First-principles data

Crystal; Space group; Case; Functional; Remark; Enthalpy of formation [eV per atom]
Ag₂InGaO₄; P2/c, #13; SL with (m, n) = (2, 2); mBEEF; doubtful: it includes the strain energy of another functional's geometry; -1.32
Hf₃Pt₂Ni; P2₁/m, #11; -; LDA; doubtful: it includes the strain energy of another functional's geometry; -0.91
Pd₂Pt₂CoNi; P4mm, #99; SL with (m, n) = (1, 1); LDA; doubtful: it includes the strain energy of another functional's geometry; -0.02
Ta3Nb3Te2; R-3; 2 + 2 superlattice; r²SCAN; -; -0.09
W₂RuAg; P4/mmm, #123; -; HSE06; doubtful: it includes the strain energy of another functional's geometry; 0.52
RbEuO2; R-3m; -; GGA-PBEsol; -; -2.42
Y₅P; R-3m, #166; -; SevenNet-0 (machine-learned potential); doubtful: it relaxed to a cell whose proportions differ from the given one's by over 8%; -0.46
HgCu₂SbSe₂S₂; Fmm2, #42; SL with (m, n) = (1, 1); WC; -; -0.16